Calculated properties

| Formula | Symmetry | Functional | Density of electronic states g(E) within roughly 0.4 eV on either side of the Fermi level [states/eV per atom] |
|---|---|---|---|
| trigonal Ti<sub>6</sub>Ge<sub>2</sub>Si | P31m, trigonal | r2SCAN+SOC | 0.632 |